Relaxed structures from a DFT study of C substituting for Si at the coincidence interface of tetragonal MoSi2(110) with O-terminated α-quartz SiO2(0001)

They can include metastable forms and reference structures, such as a clean host or a free molecule. Learned potentials proposed many of the starting structures, and made any amorphous part.

A periodic cell (CMo47O84Si128), relaxed in r2SCAN with the first 48 atoms held:
260
Lattice="13.5521 0 0 6.7438 11.755 0 -0.2335 0.089 22.9267" pbc="T T T"
Si 16.516 5.208 0.252
Si 14.206 8.975 0.281
Si 16.353 10.419 0.336
Si 7.395 2.476 0.444
Si 11.933 5.32 0.374
Si 7.378 5.059 0.493
Si 9.69 6.48 0.521
Si 7.354 10.395 0.459
Si 11.919 10.469 0.474
Mo 9.691 11.632 0.635
Si 2.939 2.711 0.666
Mo 9.672 3.852 0.741
Mo 14.16 3.919 0.703
Mo 7.372 7.801 0.739
Mo 16.52 7.82 0.676
Mo 18.681 11.581 0.721
Si 5.207 1.284 0.845
Mo 5.17 3.839 0.82
Si 14.221 6.475 0.783
Mo 11.906 7.844 0.814
Mo 14.148 11.671 0.774
Si 9.551 1.259 0.918
Si 5.196 6.381 0.853
Si 9.777 9.135 0.862
Si 18.684 9.075 0.961
Si 13.561 1.619 1.105
Si 11.735 5.017 20.385
Si 16.52 6.663 20.63
Si 7.005 3.799 20.745
Si 12.997 10.16 20.708
Si 10.858 0.272 20.845
Si 2.146 1.629 20.866
O 11.549 3.495 20.899
Si 7.978 8.313 20.953
O 2.802 5.294 21.49
O 13.618 8.91 21.526
O 2.365 0.235 21.636
O 16.378 7.924 21.607
O 7.434 2.557 21.688
O 6.739 5.064 21.739
O 11.591 6.006 21.662
O 17.234 10.795 21.851
O 12.468 11.173 21.883
O 11.331 1.356 22
O 8.478 7.139 22.009
O 7.2 9.367 21.969
O 1.94 2.75 22.056
Si 11.523 3.014 22.494
Mo 1.798 1.881 2.888
Si 8.572 3.201 2.912
Si 13.047 3.303 2.929
Si 6.299 4.478 2.931
Si 10.803 4.498 2.858
Si 15.308 4.526 2.9
Mo 8.552 5.824 2.94
Si 10.817 7.128 2.941
Si 15.354 7.145 2.923
Si 8.511 8.409 2.939
Si 13.058 8.451 2.917
Si 8.549 11.033 2.897
Si 13.067 11.018 2.905
Si 17.547 11.03 2.889
Si 8.53 0.549 3.009
Si 4.026 0.559 2.951
Mo 6.284 1.888 3.016
Mo 10.831 1.867 2.989
Si 4.045 3.226 2.968
Mo 4.035 5.827 3.013
Mo 13.071 5.838 2.962
Si 6.309 7.114 2.98
Si 17.535 8.419 3.023
Mo 6.293 9.724 3.021
Mo 10.783 9.742 3.023
Mo 15.323 9.726 3.009
Si 13.07 0.47 3.07
Si 0.668 1.248 5.222
Si 5.179 1.237 5.202
Si 9.71 1.25 5.207
Si 2.888 2.538 5.198
Si 7.426 2.544 5.231
Si 11.937 2.55 5.219
Mo 14.2 3.835 5.198
Mo 5.159 3.851 5.234
Mo 9.686 3.851 5.208
Si 7.436 5.158 5.196
Si 11.937 5.161 5.208
Si 16.447 5.163 5.231
Si 9.657 6.445 5.179
Si 5.143 6.457 5.216
Si 14.174 6.459 5.184
Mo 7.416 7.762 5.241
Mo 11.927 7.765 5.222
Si 5.162 9.078 5.248
Si 9.671 9.079 5.212
Si 14.196 9.087 5.197
Si 11.921 10.377 5.234
Si 16.426 10.369 5.214
Mo 9.643 11.702 5.222
Mo 14.173 11.691 5.24
Mo 18.698 11.684 5.246
Mo 16.445 7.764 5.252
Si 7.407 10.361 5.265
Si 10.797 7.099 7.442
Si 4.011 0.557 7.462
Si 8.56 0.6 7.471
Si 13.048 0.592 7.475
Mo 1.77 1.882 7.479
Mo 6.289 1.882 7.482
Mo 10.808 1.919 7.467
Si 4.04 3.2 7.475
Si 8.57 3.203 7.508
Si 13.055 3.188 7.534
Si 6.285 4.494 7.486
Si 10.808 4.475 7.529
Si 15.315 4.485 7.524
Mo 4.012 5.813 7.477
Mo 8.546 5.783 7.48
Mo 13.074 5.791 7.475
Si 6.282 7.11 7.502
Si 15.317 7.128 7.453
Si 8.537 8.399 7.502
Si 13.053 8.422 7.474
Mo 6.271 9.7 7.507
Mo 10.78 9.723 7.477
Mo 15.302 9.741 7.486
Si 8.517 11.016 7.542
Si 13.039 11.039 7.513
Si 17.571 11.037 7.503
Si 17.601 8.451 7.559
Mo 5.141 3.849 9.618
Mo 11.953 7.723 9.639
Mo 18.677 11.673 9.646
Si 14.11 1.238 9.677
Si 5.105 1.252 9.672
Si 9.775 1.272 9.725
Si 2.908 2.434 9.688
Si 7.369 2.562 9.741
Si 7.453 5.098 9.734
Si 12.034 5.064 9.746
Si 9.716 6.426 9.685
Si 14.171 6.445 9.709
Si 5.127 6.46 9.74
Mo 7.443 7.707 9.736
Mo 16.422 7.826 9.71
Si 9.714 9.02 9.746
Mo 14.117 11.732 9.7
Mo 9.725 3.844 9.787
Mo 14.29 3.796 9.793
Si 2.952 5.222 9.759
Si 14.172 9.14 9.766
Si 7.335 10.314 9.809
Si 11.821 10.357 9.779
Si 16.395 10.471 9.751
Mo 9.531 11.636 9.791
Mo 18.654 9.118 10.229
Mo 11.961 2.479 10.762
Si 6.764 0.601 11.916
O 10.048 3.686 11.939
Si 15.578 3.98 11.892
Si 7.637 6.751 11.937
Si 16.609 8.753 11.928
C 8.927 11.46 11.906
Si 12.214 7.714 11.969
O 3.449 3.264 12.419
O 5.42 1.356 12.503
O 12.571 1.886 12.527
O 18.218 8.816 12.527
O 7.76 11.731 12.539
O 8.756 5.88 12.736
O 9.758 10.818 12.726
O 13.423 7.127 12.891
O 15.74 9.691 12.921
O 15.266 5.093 13.046
O 6.353 6.737 12.976
O 11.214 8.49 12.986
O 7.708 0.335 13.216
Si 9.44 4.459 13.215
Si 4.528 2.441 13.341
Si 13.521 0.95 13.432
Si 5.49 7.928 13.648
Si 10.406 9.681 13.708
Si 14.29 6.127 13.833
Si 15.273 10.878 13.923
O 5.598 3.45 14.01
O 8.266 3.635 14.031
O 10.623 4.845 14.266
O 12.54 0.071 14.399
O 3.657 1.648 14.443
O 0.992 1.818 14.35
O 6.531 8.905 14.407
O 9.208 8.973 14.503
O 4.367 7.298 14.602
O 11.511 10.489 14.552
O 16.602 11.494 14.573
O 13.236 5.264 14.681
O 15.261 7.045 14.75
O 14.214 10.219 14.948
Si 6.925 3.56 14.951
Si 2.301 1.79 15.316
Si 7.848 8.76 15.349
Si 11.771 5.126 15.358
Si 17.978 11.759 15.38
Si 16.651 7.09 15.586
Si 12.736 10.316 15.608
O 6.734 4.903 15.829
O 6.967 2.271 15.948
O 7.848 7.29 15.985
O 2.339 3.191 16.098
O 11.43 6.508 16.14
O 11.028 1.403 16.162
O 2.263 0.516 16.306
O 3.313 5.679 16.333
O 11.905 3.891 16.385
O 12.497 8.945 16.397
O 18.155 10.529 16.424
O 7.82 9.887 16.484
O 12.671 11.62 16.536
O 16.591 8.357 16.588
Si 7.322 6.022 16.832
Si 6.544 1.234 17.125
Si 2.653 4.415 17.101
Si 11.329 2.617 17.185
Si 11.967 7.634 17.17
Si 8.464 11.115 17.299
Si 17.352 9.526 17.425
O 8.618 5.402 17.563
O 14.792 4.892 17.716
O 6.139 6.495 17.837
O 7.895 0.835 17.937
O 9.974 3.114 17.934
O 13.233 7.063 17.988
O 5.373 1.851 18.056
O 10.723 8.111 18.101
O 12.445 2.091 18.235
O 3.707 3.918 18.213
O 16.228 10.398 18.214
O 9.692 10.576 18.211
O 7.244 11.702 18.158
O 4.892 8.812 18.391
Si 9.344 4.442 18.634
Si 14.156 5.971 18.743
Si 5.551 7.454 19.016
Si 15.322 11.531 18.954
Si 13.232 0.967 19.087
Si 4.518 2.802 19.055
Si 10.347 9.358 19.069
O 10.559 5.291 19.297
O 15.369 6.72 19.481
O 8.214 4.031 19.704
O 13.201 5.156 19.746
O 11.717 9.81 19.783
O 14.134 10.836 19.788
O 9.572 0.617 19.939
O 3.428 1.963 19.918
O 4.42 6.685 19.866
O 6.849 7.818 19.926
O 18.897 11.817 19.906
O 0.756 1.69 20.041
O 5.597 3.53 20.002
O 9.247 8.893 20.168

A slab (CMo47O84Si128, net moment 1.7 μB), relaxed in r2SCAN with the first 48 atoms held:
260
Lattice="13.5521 0 0 6.7438 11.755 0 0 0 35.76" pbc="T T F"
Si 11.735 5.017 15.068
Si 16.52 6.663 15.313
Si 7.005 3.799 15.428
Si 12.997 10.16 15.391
Si 10.858 0.272 15.528
Si 2.146 1.629 15.549
O 11.549 3.495 15.582
Si 7.978 8.313 15.636
O 16.354 5.294 16.173
O 13.618 8.91 16.209
O 2.365 0.235 16.319
O 11.591 6.006 16.345
O 16.378 7.924 16.29
O 7.434 2.557 16.372
O 6.739 5.064 16.422
O 17.234 10.795 16.534
O 12.468 11.173 16.567
O 11.331 1.356 16.683
O 1.94 2.75 16.739
O 8.478 7.139 16.692
O 7.2 9.367 16.652
Si 11.523 3.014 17.177
Si 16.282 5.297 17.862
Si 13.972 9.064 17.891
Si 16.12 10.508 17.946
Si 11.7 5.409 17.984
Si 7.162 2.565 18.054
Si 7.144 5.148 18.103
Si 9.457 6.569 18.131
Si 7.121 10.484 18.069
Si 11.685 10.558 18.084
Mo 9.457 11.721 18.245
Si 2.705 2.8 18.276
Mo 13.926 4.008 18.313
Mo 7.139 7.89 18.349
Mo 16.287 7.909 18.286
Mo 18.447 11.67 18.331
Mo 7.171 0.005 18.384
Mo 4.936 3.928 18.43
Mo 9.439 3.941 18.351
Si 13.987 6.564 18.393
Mo 11.673 7.933 18.424
Si 9.317 1.348 18.528
Si 4.974 1.372 18.454
Si 4.962 6.47 18.463
Si 9.544 9.224 18.472
Si 18.451 9.164 18.571
Si 13.327 1.708 18.715
O 4.013 2.943 6.503
O 4.981 1.688 6.687
O 5.431 7.738 6.849
O 13.777 0.625 6.862
O 8.92 5.313 6.885
O 11.01 8.504 6.966
O 15.112 11.374 7.11
O 15.074 5.348 7.189
O 7.626 11.171 7.711
Si 4.431 2.48 7.995
O 8.366 6.207 8.11
O 17.595 9.544 8.064
O 11.45 7.615 8.238
O 15.633 4.366 8.337
Si 5.094 8.265 8.332
Si 9.086 4.779 8.402
O 16.236 9.177 8.431
Si 13.545 0.549 8.46
Si 10.579 8.977 8.453
Si 15.376 10.636 8.485
Si 14.601 5.572 8.723
O 5.466 3.344 8.868
O 3.417 1.702 8.966
O 8.16 3.588 8.964
O 9.076 8.894 8.962
O 12.12 0.214 9.08
O 10.515 4.705 9.11
O 6.397 8.837 9.106
O 13.121 5.209 9.18
O 11.346 10.198 9.18
O 4.347 7.21 9.312
O 14.044 10.126 9.269
O 14.307 1.58 9.435
O 16.226 11.612 9.48
O 15.197 6.77 9.616
Si 6.766 3.546 9.795
Si 7.782 8.753 9.907
Si 11.768 5.09 10.046
Si 2.239 1.771 10.059
Si 12.687 10.22 10.106
Si 10.923 0.047 10.151
Si 16.657 7.014 10.31
O 6.629 4.956 10.572
O 7.83 7.359 10.729
O 6.849 2.322 10.84
O 2.3 3.207 10.78
O 11.476 6.479 10.829
O 10.851 1.415 11.002
O 7.866 9.996 10.951
O 12.665 11.579 10.992
O 2.45 0.575 11.137
O 11.97 3.874 11.102
O 3.409 5.646 11.134
O 12.576 8.934 11.084
O 17.998 10.536 11.125
O 16.549 8.271 11.333
Si 7.287 6.073 11.529
Si 6.497 1.089 11.807
Si 2.719 4.364 11.816
Si 12.038 7.62 11.831
Si 11.323 2.637 11.919
Si 8.499 11.104 11.93
Si 17.296 9.47 12.122
O 8.594 5.43 12.246
O 14.877 4.827 12.496
O 7.88 0.684 12.564
O 6.133 6.501 12.575
O 13.291 7.015 12.646
O 10.002 3.186 12.688
O 3.795 3.759 12.849
O 10.802 8.07 12.796
O 7.251 11.66 12.804
O 5.359 1.565 12.87
O 12.452 2.075 12.942
O 9.65 10.47 12.883
O 16.196 10.281 13.003
O 18.442 8.819 13.08
Si 9.337 4.508 13.334
Si 14.185 5.939 13.437
Si 15.328 11.48 13.645
Si 13.248 0.926 13.744
Si 4.566 2.671 13.743
Si 5.538 7.473 13.714
Si 10.365 9.306 13.743
O 10.548 5.352 14.018
O 15.357 6.734 14.197
O 8.23 4.088 14.431
O 13.205 5.15 14.446
O 11.713 9.812 14.478
O 14.146 10.862 14.539
O 12.171 0.049 14.614
O 9.581 0.608 14.608
O 4.424 6.691 14.581
O 6.829 7.839 14.638
O 14.324 1.654 14.71
O 3.458 1.942 14.671
O 5.636 3.469 14.654
O 9.278 8.84 14.869
Mo 1.566 1.972 20.507
Si 8.339 3.293 20.512
Si 12.813 3.395 20.528
Si 6.068 4.569 20.541
Si 10.571 4.592 20.456
Si 15.078 4.62 20.497
Si 10.584 7.223 20.543
Si 15.123 7.237 20.528
Si 8.278 8.501 20.546
Si 12.828 8.549 20.522
Si 8.316 11.127 20.502
Si 12.837 11.111 20.513
Si 17.316 11.124 20.5
Si 8.297 0.641 20.617
Si 3.796 0.654 20.554
Mo 6.056 1.976 20.628
Mo 10.599 1.961 20.6
Si 3.818 3.318 20.575
Mo 3.804 5.923 20.625
Mo 8.319 5.918 20.558
Mo 12.839 5.935 20.571
Si 6.076 7.206 20.588
Si 17.303 8.512 20.63
Mo 6.062 9.818 20.631
Mo 10.553 9.837 20.637
Mo 15.094 9.819 20.628
Si 12.834 0.566 20.679
Mo 2.672 0.043 22.832
Si 4.952 1.334 22.809
Si 9.479 1.341 22.794
Si 13.989 1.346 22.822
Si 2.666 2.64 22.796
Si 7.194 2.635 22.833
Si 11.705 2.642 22.836
Mo 4.935 3.944 22.842
Mo 9.46 3.94 22.818
Mo 13.966 3.94 22.799
Si 7.205 5.258 22.806
Si 11.704 5.264 22.783
Si 16.228 5.254 22.832
Si 4.917 6.545 22.829
Si 9.428 6.55 22.786
Si 13.948 6.566 22.786
Mo 11.698 7.872 22.83
Si 9.439 9.177 22.813
Si 13.968 9.185 22.803
Si 18.483 9.171 22.848
Si 11.699 10.485 22.841
Si 16.198 10.467 22.825
Mo 7.21 0.03 22.869
Mo 11.722 0.026 22.859
Mo 7.175 7.865 22.858
Mo 16.22 7.864 22.869
Si 7.174 10.461 22.856
Mo 12.843 5.917 25.048
Si 15.122 7.228 25.047
Si 3.78 0.663 25.066
Si 8.324 0.693 25.134
Si 12.839 0.688 25.109
Mo 1.556 1.987 25.052
Mo 6.06 1.982 25.099
Mo 10.609 1.996 25.125
Si 3.826 3.273 25.106
Si 8.347 3.32 25.053
Si 12.833 3.301 25.115
Si 6.053 4.575 25.099
Si 10.582 4.622 25.078
Si 15.1 4.594 25.064
Mo 3.792 5.868 25.103
Mo 8.323 5.908 25.073
Si 6.046 7.193 25.137
Si 10.581 7.231 25.072
Si 8.307 8.489 25.098
Si 12.806 8.548 25.072
Si 17.36 8.513 25.146
Mo 6.022 9.815 25.127
Mo 10.552 9.84 25.072
Mo 15.083 9.839 25.121
Si 8.293 11.128 25.106
Si 17.355 11.129 25.109
Si 12.831 11.154 25.152
Si 13.859 6.803 27.142
Mo 9.504 3.983 27.243
Mo 13.986 4.028 27.241
Mo 11.699 7.893 27.234
Mo 2.574 0.011 27.288
Mo 11.772 0.06 27.348
Si 4.854 1.216 27.288
Si 13.998 1.547 27.288
Si 7.303 2.669 27.257
Mo 4.991 3.854 27.347
Si 7.168 5.205 27.327
Mo 7.156 7.78 27.285
Mo 16.226 7.903 27.298
Si 9.465 9.155 27.338
Si 7.195 10.234 27.347
Si 16.21 10.63 27.326
Mo 7.205 0.099 27.36
Si 2.659 2.606 27.35
Si 16.408 5.113 27.412
Si 11.749 5.314 27.4
Si 4.934 6.495 27.445
Si 9.512 6.599 27.358
Si 13.926 9.291 27.429
Si 11.59 10.442 27.387
Si 9.508 1.393 27.507
Mo 11.688 2.682 27.565
Mo 18.377 9.158 27.651
C 14.987 5.895 28.272
Si 0.349 0.041 29.083
Si 6 2.105 29.11
Si 8.307 5.914 29.221
Si 15.561 9.427 29.3
Si 13.495 5.635 29.392

A slab (Mo47O84Si129, net moment 1.7 μB), relaxed in r2SCAN with the first 48 atoms held:
260
Lattice="13.5521 0 0 6.7438 11.755 0 0 0 35.76" pbc="T T F"
Si 11.735 5.017 15.068
Si 16.52 6.663 15.313
Si 7.005 3.799 15.428
Si 12.997 10.16 15.391
Si 10.858 0.272 15.528
Si 2.146 1.629 15.549
O 11.549 3.495 15.582
Si 7.978 8.313 15.636
O 16.354 5.294 16.173
O 13.618 8.91 16.209
O 2.365 0.235 16.319
O 11.591 6.006 16.345
O 16.378 7.924 16.29
O 7.434 2.557 16.372
O 6.739 5.064 16.422
O 17.234 10.795 16.534
O 12.468 11.173 16.567
O 11.331 1.356 16.683
O 1.94 2.75 16.739
O 8.478 7.139 16.692
O 7.2 9.367 16.652
Si 11.523 3.014 17.177
Si 16.282 5.297 17.862
Si 13.972 9.064 17.891
Si 16.12 10.508 17.946
Si 11.7 5.409 17.984
Si 7.162 2.565 18.054
Si 7.144 5.148 18.103
Si 9.457 6.569 18.131
Si 7.121 10.484 18.069
Si 11.685 10.558 18.084
Mo 9.457 11.721 18.245
Si 2.705 2.8 18.276
Mo 13.926 4.008 18.313
Mo 7.139 7.89 18.349
Mo 16.287 7.909 18.286
Mo 18.447 11.67 18.331
Mo 7.171 0.005 18.384
Mo 4.936 3.928 18.43
Mo 9.439 3.941 18.351
Si 13.987 6.564 18.393
Mo 11.673 7.933 18.424
Si 9.317 1.348 18.528
Si 4.974 1.372 18.454
Si 4.962 6.47 18.463
Si 9.544 9.224 18.472
Si 18.451 9.164 18.571
Si 13.327 1.708 18.715
O 4.015 2.944 6.506
O 4.982 1.688 6.688
O 5.432 7.738 6.849
O 13.786 0.614 6.867
O 8.917 5.303 6.887
O 11.012 8.509 6.965
O 15.116 11.376 7.111
O 15.074 5.352 7.189
O 7.63 11.161 7.721
Si 4.432 2.477 7.997
O 8.362 6.197 8.112
O 17.595 9.542 8.068
O 11.453 7.614 8.232
O 15.632 4.366 8.334
Si 5.093 8.261 8.332
Si 9.085 4.771 8.404
O 16.234 9.174 8.428
Si 13.547 0.542 8.464
Si 10.578 8.972 8.453
Si 15.376 10.634 8.485
Si 14.6 5.57 8.724
O 5.467 3.338 8.873
O 3.417 1.696 8.966
O 8.162 3.579 8.969
O 9.075 8.882 8.961
O 12.118 0.212 9.078
O 10.515 4.702 9.112
O 6.394 8.832 9.111
O 13.12 5.204 9.179
O 11.342 10.191 9.189
O 4.343 7.204 9.308
O 14.041 10.124 9.265
O 14.308 1.574 9.439
O 16.226 11.608 9.484
O 15.194 6.766 9.62
Si 6.767 3.545 9.799
Si 7.782 8.752 9.908
Si 11.768 5.09 10.046
Si 2.24 1.772 10.06
Si 12.687 10.218 10.108
Si 10.924 0.047 10.151
Si 16.656 7.013 10.31
O 6.632 4.959 10.569
O 7.829 7.365 10.739
O 2.299 3.213 10.771
O 11.477 6.484 10.822
O 6.846 2.326 10.851
O 7.869 10.005 10.941
O 10.852 1.419 10.997
O 12.666 11.58 10.989
O 2.453 0.582 11.145
O 11.969 3.879 11.108
O 3.408 5.649 11.141
O 12.584 8.935 11.09
O 18 10.54 11.13
O 16.55 8.275 11.328
Si 7.289 6.071 11.53
Si 6.499 1.085 11.81
Si 2.723 4.361 11.815
Si 12.042 7.617 11.83
Si 11.324 2.637 11.919
Si 8.501 11.105 11.929
Si 17.298 9.47 12.122
O 8.598 5.426 12.243
O 14.883 4.816 12.507
O 7.885 0.678 12.56
O 6.136 6.492 12.581
O 13.294 7.003 12.639
O 10.003 3.181 12.692
O 3.805 3.747 12.836
O 10.808 8.066 12.798
O 7.254 11.656 12.807
O 5.366 1.552 12.882
O 12.454 2.07 12.939
O 9.653 10.464 12.877
O 16.199 10.276 13.007
O 18.446 8.814 13.074
Si 9.338 4.505 13.334
Si 14.188 5.933 13.438
Si 15.33 11.477 13.645
Si 13.249 0.923 13.744
Si 4.57 2.666 13.743
Si 5.539 7.469 13.714
Si 10.366 9.302 13.742
O 10.55 5.351 14.016
O 15.357 6.734 14.196
O 8.23 4.089 14.431
O 13.207 5.148 14.449
O 11.713 9.811 14.478
O 14.146 10.861 14.539
O 12.172 0.048 14.615
O 9.581 0.607 14.607
O 4.424 6.691 14.582
O 6.829 7.839 14.639
O 14.325 1.654 14.709
O 3.458 1.944 14.671
O 5.637 3.47 14.653
O 9.278 8.839 14.868
Mo 1.567 1.971 20.507
Si 8.337 3.291 20.509
Si 12.814 3.396 20.532
Si 6.066 4.568 20.543
Si 10.571 4.592 20.457
Si 15.076 4.618 20.504
Si 10.584 7.223 20.544
Si 15.122 7.237 20.524
Si 8.28 8.502 20.546
Si 12.827 8.548 20.522
Si 8.317 11.127 20.503
Si 12.836 11.111 20.515
Si 17.316 11.126 20.497
Si 8.297 0.642 20.618
Si 3.797 0.654 20.557
Mo 6.053 1.975 20.629
Mo 10.599 1.962 20.603
Si 3.815 3.317 20.575
Mo 3.802 5.921 20.622
Mo 8.318 5.918 20.555
Mo 12.838 5.934 20.57
Si 6.077 7.206 20.585
Si 17.303 8.513 20.626
Mo 6.064 9.82 20.628
Mo 10.552 9.837 20.639
Mo 15.093 9.822 20.625
Si 12.836 0.568 20.68
Mo 2.673 0.044 22.843
Si 4.95 1.334 22.814
Si 9.479 1.342 22.804
Si 13.993 1.355 22.823
Si 2.666 2.642 22.803
Si 7.188 2.631 22.836
Si 11.708 2.645 22.844
Mo 4.931 3.941 22.845
Mo 9.453 3.939 22.811
Mo 13.969 3.941 22.806
Si 7.2 5.255 22.802
Si 11.712 5.263 22.788
Si 16.223 5.255 22.837
Si 4.916 6.547 22.819
Si 9.427 6.548 22.78
Si 13.949 6.565 22.771
Mo 11.699 7.868 22.832
Si 9.442 9.174 22.816
Si 13.966 9.185 22.804
Si 18.488 9.175 22.838
Si 11.699 10.48 22.846
Si 16.201 10.47 22.814
Mo 7.207 0.031 22.87
Mo 11.725 0.03 22.857
Mo 7.178 7.866 22.855
Mo 16.221 7.866 22.856
Si 7.178 10.463 22.853
Si 10.551 4.598 25.027
Si 15.104 7.241 25.037
Si 3.788 0.654 25.08
Si 8.325 0.69 25.135
Si 12.841 0.692 25.088
Mo 1.558 2 25.073
Mo 6.053 1.979 25.113
Mo 10.605 2.008 25.123
Si 3.813 3.292 25.14
Si 8.325 3.302 25.062
Si 6.04 4.573 25.093
Si 15.086 4.603 25.095
Mo 3.789 5.889 25.081
Mo 8.313 5.894 25.067
Mo 12.848 5.914 25.055
Si 6.05 7.197 25.124
Si 10.584 7.222 25.072
Si 8.311 8.485 25.102
Si 12.819 8.523 25.091
Si 17.378 8.528 25.109
Mo 6.033 9.819 25.122
Mo 10.56 9.817 25.081
Mo 15.088 9.839 25.102
Si 8.298 11.12 25.107
Si 17.357 11.136 25.1
Si 12.819 3.307 25.181
Si 12.833 11.14 25.154
Si 13.939 1.539 27.23
Mo 9.478 3.975 27.244
Si 11.64 5.243 27.17
Mo 16.257 7.974 27.245
Mo 7.21 0.068 27.344
Mo 11.776 0.079 27.313
Si 4.885 1.172 27.338
Si 7.24 2.667 27.291
Mo 13.955 4.066 27.344
Si 7.129 5.189 27.296
Si 9.482 6.592 27.335
Si 13.993 6.662 27.264
Mo 7.155 7.764 27.284
Mo 11.735 7.816 27.274
Si 16.231 10.664 27.307
Mo 9.334 11.717 27.291
Si 9.525 1.412 27.446
Si 2.688 2.462 27.354
Mo 4.923 3.871 27.377
Si 16.254 5.457 27.372
Si 4.915 6.536 27.401
Si 9.493 9.12 27.36
Si 13.953 9.247 27.377
Si 7.19 10.231 27.356
Si 11.613 10.401 27.385
Mo 18.414 9.173 27.684
Mo 11.709 2.7 27.777
Si 0.405 0.094 29.054
Si 2.642 3.947 29.096
Si 12.8 5.765 29.141
Si 6.001 2.07 29.176
Si 8.331 5.811 29.194
Si 15.567 9.42 29.25
